First-principles data

Cs3Ir4P4 (I4/mmm) by r2SCAN+rVV10 -> average volume per atom 27.1 Å³/atom